Computed values

Calculations on PtSnO (space group Pca21) with PBEsol yield an E_f of -0.70 eV/atom.
Calculations on K2CAs2 (space group C2/m) with r2SCAN+D3(BJ) yield an orientationally averaged effective hole mass (harmonic average) of 1.145 m₀.
Calculations on LiTlBr2Cl2 (space group P21/m) (2 + 2 superlattice) with rev-vdW-DF2 yield a bulk modulus B of 18 GPa.
With MACE-MPA-0 (machine-learned potential), we obtain for AgInSeS (space group Pc) (2 + 2 superlattice) a volume of 27.3 Å3/atom.
Calculations on a sheet of Sb2S2Te (two layers, parallel, S over S) with PET-OMAD-S+D3(BJ) (machine-learned potential) yield a bilayer E_bind per unit area of 0.345 J m⁻².
Calculations on InTe (space group P63/mmc) with PBEsol yield a DOS within ~0.4 eV of EF of 0.320 states/eV per atom.
With HSE06, we obtain for Mn2Cu5Ni5 (space group Pmm2) (1 + 1 superlattice) (remark: not the ground state) a magnetic moment per atom of 0.95 μ_B/atom.
With SevenNet-0 (machine-learned potential), we obtain for Ir2Co3Ni3 (space group Pmm2) (1 + 1 superlattice) a bulk modulus B of 190 GPa.
With r2SCAN, we obtain for In4HgSeS2 (space group P2/m) a density of 6.842 g cm⁻³, an average nearest-neighbor distance of 2.858 Å, an a-axis lattice constant of 6.996 Å, a b-axis lattice constant of 4.011 Å, a lattice constant c of 7.338 Å and a lattice parameter β (conventional cell) of 108.9 deg.
With r2SCAN, we obtain for BaSrAu3Al4As (space group Pmm2) (1 + 1 superlattice) a density of 7.526 g cm⁻³, an average nearest-neighbor distance of 2.779 Å, an a-axis lattice constant of 4.586 Å, a b-axis lattice constant of 4.599 Å, a lattice constant c of 10.45 Å and a Ba–neighbour distance averaged over the 18 closest atoms of 3.561 Å.
Calculations on SrLaCo (space group Cmcm) with r2SCAN yield an a-axis lattice constant of 4.034 Å, a b-axis lattice constant of 25.13 Å, a lattice constant c of 3.992 Å, a density of 4.685 g cm⁻³, an average nearest-neighbor distance of 3.051 Å and a Co–neighbour distance averaged over the 2 closest atoms of 2.249 Å.
With Stillinger-Weber (force field), we obtain for Cd3Zn3SeSTe4 (space group P1) (2 + 2 superlattice) a GH of 25.53 GPa, a polycrystalline Young's modulus (Hill) of 66.72 GPa, a Poisson's ratio (Hill) of 0.307, a polycrystalline longitudinal sound velocity of 4.037 km s⁻¹, a polycrystalline shear wave velocity of 2.132 km s⁻¹ and a Debye temperature from elastic constants of 232.4 K.